First-principles data

Ag4Cu(101) surface (P4/nmm), film thickness 11.3 Å; AM05; work function: 4.09 eV
Sc3RhGaAl2Sn2 (Amm2), (010) surface, 17.9 Å film; r2SCAN meta-GGA; work function: 3.85 eV
Ti2TaW2Mo4(100) surface (C2/m), film thickness 12.7 Å; r²SCAN+rVV10+SOC; work function: 4.30 eV
Sc2HfIn3 (P4/mmm), (110) surface, 8.9 Å film; HSE12s; work function: 3.79 eV
MgNi4P2(11-20) surface (R-3m), film thickness 7.5 Å; SOGGA; work function: 4.40 eV
IrCu, (100)-oriented film, parent-cubic {111} orientation, thickness of about 11 Å, with replacement of the outermost copper by silver; r2SCAN meta-GGA; work function: 5.17 eV
Ba2Pt3(110) surface (Cmce), film thickness 7.3 Å; r2SCAN meta-GGA; work function: 2.88 eV
Ag4CuZn5 (P4/mmm), (101) surface, 11.5 Å film; r2SCAN meta-GGA; work function: 4.29 eV
HfTi2V2N5(110) surface (I4/mmm), film thickness 4.2 Å; r2SCAN meta-GGA; work function: 2.56 eV
HfZrZn4 (Immm), (100) surface, 8.5 Å film; OFR2; work function: 4.40 eV
Zr4NbPd3 (P4/mmm), (110) surface, 7.2 Å film; r²SCAN+D3(BJ); work function: 3.99 eV
Co8Sn(100) surface (I4/mmm), film thickness 11.3 Å; r²SCAN+rVV10; work function: 4.27 eV
CaAg3In(100) surface (I4mm), film thickness 8.2 Å; N12; work function: 3.39 eV
Zr6AlAs2, (10-10)-oriented film, approximately 13 Å thick, indexed in the ordered unit cell, with Ti on the outermost Zr sites; r2SCAN meta-GGA; work function: 3.57 eV
SrCa2Au(110) surface (P4mm), film thickness 5.3 Å; r2SCAN meta-GGA; work function: 2.60 eV
CoPt2Ni4(11-20) surface (R3m), film thickness 6.5 Å; BEEF-vdW; work function: 4.95 eV
MgPd2(001) surface (Pnma), film thickness 4.1 Å; HSE06 hybrid DFT (remark: doubtful); work function: 4.02 eV
Zr6C3N2 (C2/m), (110) surface, 14.1 Å film; SG4; work function: 2.71 eV
MoNi2Cu(110) surface (P4/mmm), film thickness 7.3 Å; mBEEF; work function: 4.50 eV
Ti2Ta2Zn(100) surface (Fmmm), film thickness 6.9 Å; SCAN+rVV10; work function: 4.06 eV
Mg2ZrIr3(010) surface (Cmmm), film thickness 20.1 Å; optB88-vdW; work function: 4.77 eV
Nb2Ir2In (P4/mbm), (100) surface, 3.8 Å film; DFT-LDA; work function: 4.70 eV
LaYPS (R3m), (11-20) surface, 4.0 Å film; DFT (PBEsol); work function: 2.60 eV
La3AuAl3Si2(10-10) surface (P-62m), film thickness 18.7 Å; r²SCAN+SOC; work function: 2.35 eV
CaCuAl, (100) film, about 14 Å thick (on the ordered crystal's own axes); HSE06 hybrid DFT; work function: 3.88 eV
SrPd2InSn(100) surface (P4/nmm), film thickness 4.7 Å; DFT (PBEsol); work function: 3.20 eV
TaRh2(001) surface (Pnma), film thickness 12.3 Å; HSE06 hybrid DFT; work function: 4.28 eV
RuNi2Cu (P-6m2), (11-20) surface, 3.8 Å film; HSE06 hybrid DFT (remark: doubtful); work function: 4.22 eV
Rh5Al, (101)-oriented film, parent-cubic {331} orientation, thickness of about 11 Å, with replacement of the outermost rhodium by iridium; HSE06 hybrid DFT; work function: 4.92 eV
MnCu2Zn6(001) surface (C2/m), film thickness 11.3 Å; HSE06 hybrid DFT (remark: not the ground state); work function: 4.23 eV
SrPdAuSi2(100) surface (I-4m2), film thickness 8.7 Å; r²SCAN+rVV10; work function: 4.00 eV
HfOsAs(10-10) surface (P-62m), film thickness 22.5 Å; r2SCAN meta-GGA; work function: 3.94 eV